{"formula": "tetragonal MgAu₅P (magnesium gold phosphide)", "sg": "P4/mmm", "xc": "SevenNet-l3i5 (machine-learned potential)", "remark": "without LO-TO splitting", "ω_max(Γ) [cm⁻¹]": 243}
{"formula": "Ir3AgCu2", "sg": "P3m1", "xc": "mBEEF", "remark": "doubtful: it includes the strain energy of another functional's geometry", "ΔHf [eV/atom]": 0.2}
{"formula": "orthorhombic Sr₄SeTe₃", "sg": "Cmmm", "xc": "GGA-PBEsol", "ΔHf [eV/atom]": -1.8}
{"formula": "rhombohedral CdGaSbSe", "sg": "R3m", "xc": "GGA-PBEsol", "lowest zone-center optical phonon frequency (negative if imaginary) [cm⁻¹]": 37.91}
{"formula": "tetragonal Rb₃MnO₄ (rubidium manganese oxide)", "sg": "I4̄2m", "case": "pressure: 0.5 GPa", "xc": "HSE", "atomic volume [Å^3/atom]": 21}
{"formula": "tetragonal Fe₆ZnGe (iron zinc germanide)", "sg": "P4/mmm", "xc": "GAM", "ΔHf [eV/atom]": -0.1}
{"formula": "Y3HfO", "sg": "Pm-3m", "xc": "r2SCAN+SOC", "DOS near EF (about ±0.2 eV) [states/eV per atom]": 1.154}
{"formula": "cubic intermetallic NbNi₇", "sg": "Fm3̄m", "xc": "DFT-LDA", "remark": "doubtful", "atomic volume [Å^3/atom]": 11}
{"formula": "tetragonal YPdSb₂ (yttrium palladium antimonide)", "sg": "P4/nmm", "xc": "r²SCAN", "atomic volume [Å^3/atom]": 24}
{"formula": "hexagonal intermetallic LuAu₂", "sg": "P6/mmm", "case": "uniaxial ε_[0001] = +3.6%, ε⊥ = 0", "xc": "vdW-DF-cx", "remark": "doubtful", "energy relative to the unstrained structure [meV/atom]": 11.60}
{"formula": "tetragonal VPd₅Si (vanadium palladium silicide)", "sg": "P4/mmm", "case": "fixed TiPd₅Si cell", "xc": "DFT-LDA", "magnetization M [μB/atom]": 0.2}
{"formula": "rhombohedral RbPbCl₃ (rubidium lead chloride)", "sg": "R3̄c", "xc": "DFT-LDA", "calculated bandgap energy [eV]": 2.3}